Calculations on the (Ti_Hf–V_O) defect complex in o-hafnia in Pca2_1 (charge -1, spin 1/2, on the O site with 4 Hf at a mean 2.18 Å, about C1 symmetry, nucleus: Ti with 6 O at 1.99 to 2.56 Å, part of the defect and with the most spin) with HSE06 (remark: the electron may be partly the host's own) yield a ∫(ρ↑ − ρ↓) dV over the atom's Voronoi cell of 0.922 electrons, a PAW-sphere s spin population of the atom of 0.007 electrons, an integrated p spin density inside the atomic PAW sphere of 0.008 electrons and an atomic d spin population ρd (PAW sphere) of 0.858 electrons.

Calculations on Al on Hf's site next to Y on Hf's site in HfZrO4 in Pc (polar orthorhombic phase, Hf and Zr in alternate (001) planes, charge -1, spin 1/2, about C1 symmetry, nucleus: Y with 7 O at 2.14 to 2.56 Å, part of the defect, 2.56 Å from the atom with the most spin) with r²SCAN on HSE06 geometries (remark: this charge is never the stable one) yield a ∫(ρ↑ − ρ↓) dV over the atom's Voronoi cell of 0.001 electrons.

Calculations on a complex of substitutional vanadium on the silicon site and a carbon interstitial in 4H-silicon carbide (4H polytype, charge +1, spin 1, on the quasi-cubic site of Si, about C3v symmetry, nucleus: Si with 4 C at 1.85 to 1.90 Å, 3.21 Å from the atom with the most spin, mean of 6 alike) with HSE06 (remark: the ground state is unsure) yield a ∫(ρ↑ − ρ↓) dV over the atom's Voronoi cell of 0.007 electrons, a PAW-sphere s spin population of the atom of 0.002 electrons, an integrated p spin density inside the atomic PAW sphere of 0.001 electrons and an atomic d spin population ρd (PAW sphere) of 0.001 electrons.